Calculated properties

inverse perovskite La3InN, (110) facet, top layer a half layer of La, then LaInN | r2SCAN+rVV10 | WF 2.35 eV
Sr3Ir4In4 (I-43m), (110) surface, ending in Ir over SrIr2In2 | r²SCAN | WF 3.86 eV
LaAg2In (Fm-3m), (111) surface, ending in half a plane of Ag over In | r²SCAN | WF 4.09 eV
Sr2Ru3O10 (P-1), (201) surface, ending in RuO6 (out of Ru2O10) over O | r²SCAN | WF 5.40 eV
fluorite-type GdH2, (111) facet, top layer H, then Gd | r²SCAN | WF 2.86 eV
rhombohedral Ba3Au2 (R-3, No. 148), (10-11) facet, top layer BaAu, then Ba | r²SCAN | WF 2.47 eV
Sr2Pt3In4 (P-62m), (21-30) surface, ending in Sr2Pt over Pt | r²SCAN | WF 3.24 eV
orthorhombic NbRuB (Pmma, No. 51), (100) facet, top layer Ru, then NbRuB | r²SCAN | WF 4.01 eV